single Cu adatom on Al(111) with Ni in a quarter of its top layer by transition-state theory on PBEsol (remark: not checked against measurements; a lower route may have been missed; the adatom is metastable, as it's lower once it enters or rearranges the surface; the clean slab's structure differs between functionals; the added element's arrangement is assumed; the prefactor is assumed, and may be tenfold off) -> rate per path of exchange with a surface atom (25 °C) 5.4e-09 s⁻¹, rate per path of exchange with a surface atom (100 °C) 0.00012 s⁻¹, rate per path of exchange with a surface atom (250 °C) 11 s⁻¹, rate per path of exchange with a surface atom (400 °C) 6600 s⁻¹
a-In-Zn-O (cation ratio In:Zn = 2:1), In atom (neighbours O at 2.01, 2.01, 2.05 and 2.08 Å; nearest metal In at 3.06 Å; 2.52 Å from the defect) at an O vacancy (charge +2; the missing O was bonded to 4 In; nearest metals In at 2.4 Å, In at 2.5 Å, In at 2.5 Å, In at 2.7 Å and Zn at 3.5 Å) by r2SCAN ΔSCF (remark: not checked against measurements; a learned potential made the glass; without the cell's charged background, about 0.2 eV higher per unit of positive charge) -> core-level In 3d binding-energy shift (relative to its element's mean in the defect-free film) 0.00 eV
Mo(110)/w-ZnO(0001)/Mo(110) capacitor in short circuit, 8 cation monolayers thick, bcc molybdenum strained to fit the film, single domain by PBEsol with a finer k-mesh on r2SCAN+rVV10 geometries (remark: the same calculation in r2SCAN+rVV10 missed its lab check; an interface reacted; carriers spilled into the film in r2SCAN+rVV10, so barriers and fields reflect a pinned band edge, not the interface; includes any change in the interface's bonding) -> change in the electron barrier on polarization switching (pointing away from the electrode minus toward it) -0.08 eV
(2×1)-reconstructed Si$_{0.5}$Ge$_{0.5}$(100) surface with each dimer atom terminated by one chlorine atom, etch step (*Si)SiCl3 + *Ge-Cl → *Si-*Ge + SiCl4(g), where the two that stay were already bonded before the step (SiCl4 leaving, with a neighbour's Cl; once the site has reacted with 2 Cl2), Si site with initial bond lengths Si–Cl 2.05, 2.05, 2.06 Å and Si–Si 2.46 Å, 2.46 Å bond cleaved, 1.22 nm² cell by transition-state theory on rev-vdW-DF2//r2SCAN+rVV10 (remark: r2SCAN+rVV10 missed its lab check on barriers; includes the strain of a crowded layer; one random arrangement of the alloy) -> log10 of the rate constant of crossing the barrier in s⁻¹ (25 °C) 3.7, log10 of the rate constant of crossing the barrier in s⁻¹ (250 °C) 8.1, log10 of the rate constant of crossing the barrier in s⁻¹ (600 °C) 10.4
formation of Nb(CH$_2$)(CH$_3$)$_2$Cl$_2$ and H$_2$ from Nb(CH$_3$)$_3$Cl$_2$ and a free H atom via gas-phase abstraction by transition-state theory with Eckart tunneling on ωB97M-V//ωB97X-D3(BJ) (remark: not checked against measurements) -> log10 of the rate constant in cm³ molecule⁻¹ s⁻¹ (100 °C, high-pressure limit) -14.0, log10 of the rate constant in cm³ molecule⁻¹ s⁻¹ (200 °C, high-pressure limit) -13.3, log10 of the rate constant in cm³ molecule⁻¹ s⁻¹ (300 °C, high-pressure limit) -12.7, log10 of the rate constant in cm³ molecule⁻¹ s⁻¹ (400 °C, high-pressure limit) -12.3
wet-etch reaction in which aqueous HF$_2$⁻ breaks the Ge-Ge bond of germanium modeled as a Ge(OH)F$_2$-GeH$_3$ cluster, associative attack at 1 molar etchant, with 3 more water molecules included explicitly by ωB97M-V/SMD//B3LYP-D4 (remark: this method missed its lab check; B3LYP-D4 and ωB97M-V disagree, so the saddle may be misplaced; ωB97M-V's barriers for Ge and SiGe are far above those from measured etch rates) -> gas-phase electronic part of the Gibbs energy barrier at 25 °C -2.8 kJ/mol, continuum solvation part of the Gibbs energy barrier at 25 °C 65.6 kJ/mol, zero-point part of the Gibbs energy barrier at 25 °C 12.3 kJ/mol, thermal enthalpy part of the Gibbs energy barrier at 25 °C -3.7 kJ/mol, entropic (-TΔS) part of the Gibbs energy barrier at 25 °C 62.9 kJ/mol
gas-phase dissociative ionization e⁻ + Mn(OH)(Me-amd) → Mn(Me-amd)⁺ + OH + 2 e⁻, Me-amd: N,N'-dimethylacetamidinato by PBE0-D3(BJ)//ωB97X-D3(BJ) (remark: not checked against measurements) -> thermochemical threshold energy at 0 K 10.24 eV
bare Re(0001), ordered monolayer of the phosphonic acid C8H19O3P (R-PO(OH)2 → RPO3H* + ½ H2, R = octyl), 5.08 molecules per nm², 1 per cell by optB88-vdW on rev-vdW-DF2 geometries (remark: this kind of calculation missed its lab check; such changes were mostly too negative; noisy by about 0.05 eV) -> change in work function on coating -2.70 eV